First-principles data

With one-shot HSE06 on r2SCAN+rVV10 orbitals and geometries, we obtain for a free-standing (011) film of 8 cation layers cut from polar orthorhombic (Pca21) ZrO2 (polar axis c, with 1 × (Cl⁻ added on the positive face and H⁺ added on the negative face) per 38 Å² cell) (remark: not checked against measurements; sensitive to the arrangement of H; the k-mesh can miss a band edge) an E_vac − E_CBM(bulk) at the positive polar face of 3.88 eV and an electron affinity E_vac − E_C (bulk E_C, surface with negative bound polarization charge) of 1.26 eV.

With one-shot HSE06 on r2SCAN+rVV10 orbitals and geometries, we obtain for a slab model of the orthorhombic Pbcn HfO2 (100) surface (free-standing, 6 cation layers) (indexed on a 4.9 × 5.7 × 5.2 Å cell, at +3% biaxial strain, bare) (remark: not checked against measurements; the k-mesh can miss a band edge) an electron affinity from the bulk CBM, averaged over both surfaces of 2.70 eV.

Calculations on a free-standing (001) film of 4 cation layers cut from monoclinic (P21/c) Hf0.5Zr0.5O2 (Hf and Zr in alternate planes, bare) with r2SCAN+rVV10 (remark: not checked against measurements; the k-mesh can miss a band edge) yield an electron affinity from the bulk band edge for the surface with the higher vacuum level of 3.42 eV and an electron affinity E_vac − E_C (bulk E_C, lower of the two faces' vacuum levels) of 3.37 eV.

Calculations on a free-standing (112) film of 6 cation layers cut from anatase (I41/amd) TiO2 (with 1 NH3 taken up on each face per 29 Å² cell) with one-shot HSE06 on r2SCAN+rVV10 orbitals and geometries (remark: not checked against measurements; sensitive to the arrangement of H; one-shot gaps come out too wide in this compound; the k-mesh can miss a band edge) yield an electron affinity from the bulk CBM, averaged over both surfaces of 2.91 eV.